Calculated properties

NiAs-type barium oxide was studied in LDA, where its cell volume per atom equals 19.3 Å³/atom.